First-principles data

Compound, Symmetry, System, Functional, Remark, Result
V_N near the Si4O5N2/Si(001) interface, -, "a-Si4O5N2 side, 1.9 Å from interface 2, site with 3 Si nearest neighbors", HSE06, one site in one model; one charge is only metastable; the defect moves or rebonds away from this site; this method missed its lab check; includes rebonding, ΔQ (+1/-1) 11.6 amu^½ Å
β-silicon nitride, -, "interstitial C atom, total magnetization (μB): 0 for q = +2, 1 for q = +1", DD-r2SCAN, -, "ΔQ (+2/+1) 4.11 amu^½ Å; max. atomic displacement, +2/+1 0.54 Å"
HfO2, Pca21, "Lu on Hf's site, net spin 1 μB at charge 0 and 0 μB at charge -1", DD-r2SCAN, the same atoms are lower as another defect, "ΔQ (0/-1) 3.38 amu^½ Å; max. atomic displacement, 0/-1 0.15 Å"
O-vacancy defect near the interface of an amorphous SiO2 film on amorphous InGaZnO4, -, "3.1 Å from interface 2 in a-InGaZnO4, coordinated by 1 Ga, 1 In and 1 Zn", HSE06, one site in one model; the glass itself may hold the carrier; not converged with the cell's size; a lower structure may be missing; this method missed its lab check; includes rebonding, ΔQ (+2/0) 12.7 amu^½ Å
boron nitride (BN), F-43m, "O at the N position, total magnetization (μB): 1 for q = 0, 0 for q = -1", DD-r2SCAN, one charge is never the lowest (negative U), "ΔQ (0/-1) 2.04 amu^½ Å; max. atomic displacement, 0/-1 0.54 Å"
silicon-I, -, "Co on a lattice site, total magnetization (μB): 1 for q = 0, 2 for q = -1", DD-r2SCAN, may be a broken-symmetry spin state, "ΔQ (0/-1) 1.64 amu^½ Å; max. atomic displacement, 0/-1 0.10 Å"
wurtzite gallium(III) nitride, P6_3mc, "As at the Ga position, total magnetization (μB): 1 for q = +1, 0 for q = 0", r²SCAN, one charge is never the lowest (negative U), "ΔQ (+1/0) 3.58 amu^½ Å; max. atomic displacement, +1/0 0.64 Å"
α-Al2O3, R-3c, "interstitial C, net spin 0 μB at charge +4 and 1 μB at charge +3, in a metastable form at charge +3", r²SCAN, the same atoms are lower as another defect; an unsure charge correction, "ΔQ (+4/+3) 4.21 amu^½ Å; max. atomic displacement, +4/+3 0.77 Å"
diamond-cubic germanium, Fd-3m, "interstitial H atom, total magnetization (μB): 0 for q = +1, 1 for q = 0", DD-r2SCAN, one charge is never the lowest (negative U); depends on the cell's size, "ΔQ (+1/0) 0.73 amu^½ Å; max. atomic displacement, +1/0 0.02 Å"
HZO (HfZrO4), Pc, "interstitial H atom, total magnetization (μB): 0 for q = +1, 1 for q = 0", r²SCAN, one charge is never the lowest (negative U), "ΔQ (+1/0) 1.94 amu^½ Å; max. atomic displacement, +1/0 0.43 Å"
4H-SiC, P63mc, "interstitial W, net spin 0 μB at charge +2 and 1 μB at charge +1", HSE06, -, "ΔQ (+2/+1) 2.58 amu^½ Å; max. atomic displacement, +2/+1 0.31 Å"
IGZO (InGaZnO4), P2/m, "complex formed by an O vacancy and N at the O position, cation-ordered structure, O site coordinated by 2 Ga + 2 Zn (mean distance 1.99 Å) and O site coordinated by 2 Ga + 2 Zn (mean distance 2.03 Å), total magnetic moment 1 μB for q = 0 and 0 μB for q = -1", r²SCAN, one charge is never the lowest (negative U); one charge would lose its carrier to a band, "ΔQ (0/-1) 4.23 amu^½ Å; max. atomic displacement, 0/-1 0.32 Å"
N vacancy near the interface of SiO2 on the polar faces of GaN, -, "1.3 Å inside GaN from its Ga-polar (0001) interface with SiO2 (interface 1), bonded to 4 Ga", HSE06, one site in one model; the defect moves or rebonds away from this site; includes a wider rearrangement of the stack; not converged with the cell's size; this method missed its lab check; includes rebonding, ΔQ (+3/+1) 16.8 amu^½ Å
zinc blende gallium(III) arsenide, -, "interstitial Ir atom, total magnetization (μB): 1 for q = 0, 0 for q = -1", r²SCAN, -, "ΔQ (0/-1) 5.88 amu^½ Å; max. atomic displacement, 0/-1 0.32 Å"
alpha-quartz silicon dioxide, P3_221, "complex formed by an interstitial H atom and As at the Si position, spin-polarized, total moment 1 μB at charge state +1 and 0 μB at charge state 0, not the lowest-energy structure but a metastable one at charge state 0", HISS, one charge is never the lowest (negative U), "ΔQ (+1/0) 4.94 amu^½ Å; max. atomic displacement, +1/0 0.48 Å"
interstitial H near the interface of nitrided SiO2 on 4H-SiC(11-20), -, "5.5 Å into the amorphous SiO2 from interface 1, bonded to 1 O at charge +1, bonded to 1 Si at charge -1", HSE06, one site in one model; a metastable level; its depth differs with its charge; this method missed its lab check; includes rebonding, ΔQ (0/-1) 6.3 amu^½ Å